Simulation summary

Within r²SCAN on r²SCAN+rVV10 geometries, a Ti atom (bonded to 4 I, and to O of the surface) of intact adsorbed TiI4 on hydroxylated monoclinic HfO2(-111), with 2.3 terminal OH and 2.3 bridging OH per nm² (coverage 0.76 per nm²) (remark: a bond of the surface opens) is found to have a Bader charge on Ti in the ground state of 1.86 e.
Substitutional Ti (Ti$_\text{Nb}$) in Nb (niobium) (No. 229) (108-site supercell) was studied in DFT (r2SCAN), where its Ti Bader charge equals 0.97 e, its nearest Ti–Nb separation equals 2.87 Å, its displacement of Ti from the ideal lattice site equals 0.00 Å, its number of atoms in the first coordination shell around Ti equals 8, its V$_{rel}$ equals -1.0 Å^3 and its isotropic part of the elastic dipole tensor equals -1.1 eV.
Within r²SCAN+rVV10, a lone Ti atom on unsupported monolayer 1H-MoS$_{2}$ with one S vacancy on the upper face, under 4% in-plane biaxial tension (where it lands from above) is found to have a q$_{Bader}$(Ti) of 1.18 e, a Hirshfeld spin moment of Ti of 0.00 Bohr magnetons, a M$_{tot}$ of 0.0 Bohr magnetons, a minimum Ti–Mo separation of 2.55 Å and a minimum Ti–S separation of 2.69 Å.
Ti at an W site in a-W$_{50}$Si$_{20}$N$_{30}$ (mean over sites) was studied in DFT (r2SCAN) (remark: a learned potential made the glass), where its q$_{Bader}$(Ti) equals 1.54 e, its Bader volume of Ti equals 9.2 Å^3, its Ti magmom equals 0 Bohr magnetons and its shortest Ti–X distance (X = any atom) equals 1.98 Å.
A surface Ti atom (bonded to 5 N, and to N of the adsorbate; 0.2 Å above the adsorbate-free surface's top heavy atom) beside the adsorbed product of the step NH3 → NH2* + H* (NH3 dissociates at a bond to H) on pristine TiN(100) (coverage 0.86 per nm²) was studied in r²SCAN on r²SCAN+rVV10 geometries (remark: the program warned about the relaxation's electronic state; the product may have lower forms), where its Bader charge on Ti in the ground state equals 2.00 e and its net Bader charge of the core-ionized titanium atom, core-hole charge included equals 1.63 e.
Within r²SCAN on r²SCAN+rVV10 geometries, a surface Ti atom (bonded to 2 H and 11 Ti; 0.3 Å below the adsorbate-free surface's top heavy atom) beside reacted SiMe3(NHSiMe3) (split into C6H12NSi2 (on Ti) and 7 × H (on Ti)) on uncovered (0001) face of titanium (coverage 0.84 per nm²) (remark: other products may be lower) is found to have a Bader charge on Ti in the ground state of 0.29 e and a net Bader charge of the core-ionized titanium atom, core-hole charge included of -0.35 e.
Within DFT (r2SCAN), Ti migration by the interstitial mechanism in Pd2Si (P-62m) is found to have a Bader charge on Ti in the most stable configuration of 1.40 e, a Ti magnetic moment in the lowest-energy configuration of 0 Bohr magnetons, a relaxation volume Ω$_{rel}$ of the lowest-energy state of 18.0 Å^3, a d$_{min}$(Ti-Pd) in the lowest-energy configuration of 2.46 Å and a d$_{min}$(Ti-Si) in the lowest-energy configuration of 2.58 Å.
A surface Ti atom (bonded to 5 O, and to O of the adsorbate; 0.7 Å below the adsorbate-free surface's top heavy atom) beside intact adsorbed hexafluoroacetylacetone (enol) on bare (101) surface of anatase TiO$_{2}$ (coverage 0.86 per nm²) was studied in r²SCAN on r²SCAN+rVV10 geometries (remark: at best metastable, as a reacted form is lower; less sure, as electrons probably drifted into a level that the hole pulls down), where its net Bader charge of the core-ionized titanium atom, core-hole charge included equals 2.09 e.
Within DFT (r2SCAN), Ti on the Rh site (Ti$_\text{Rh}$) in RhAl (rhodium aluminide) (No. 221) is found to have a Ti Bader charge of 0.86 e, a μ(Ti) of 1.32 Bohr magnetons, a V$_{rel}$ of 5.4 Å^3, a nearest Ti–Al separation of 2.64 Å and a nearest Ti–Rh separation of 2.98 Å.
A Ti atom (bonded to 1 H at 1.96 Å, 1 O at 2.04 Å, 1 C at 2.12 Å and 3 Al at 2.73 to 3.21 Å; bonded to the added H; in the electrode's outer plane) at interstitial H (0.9 Å outside the electrode's outer plane) in a stack of amorphous HfO2 between Ti3AlC(001) electrodes was studied in DFT (r2SCAN) (remark: one small model of the interface; the stack's own moments are left out), where its Bader charge on Ti in the ground state equals 1.31 e.
Ti diffusion by exchange with a vacancy in Ni$_{2}$Al$_{3}$ (No. 164) (on Ni's site, paired with a vacancy of Ni) was studied in DFT (r2SCAN), where its Bader atomic charge of titanium in the transition-state configuration equals 1.05 e, its Ti magnetic moment at the saddle point equals 0 Bohr magnetons, its relaxation volume ΔV$_{rel}$ at the transition state equals 10.1 Å^3, its shortest Ti–Ni separation in the transition-state geometry equals 2.55 Å and its shortest Ti–Al separation in the transition-state geometry equals 2.56 Å.
Within DFT (r2SCAN), a single interstitial Ti atom in a-Ru$_{50}$Ti$_{50}$ (relaxed from the largest voids, mean over sites) (remark: a learned potential made the glass) is found to have an atoms-in-molecules (AIM) charge on Ti at the saddle of the easiest diffusion jump of 1.07 e, a Bader volume of Ti at the saddle point of the lowest-barrier hop of 11.4 Å^3, a local magnetic moment of Ti at the transition state of the lowest-barrier jump of 0.1 Bohr magnetons and a d$_{min}$(Ti–X), X = any atom, at the lowest-energy-barrier saddle point of 2.42 Å.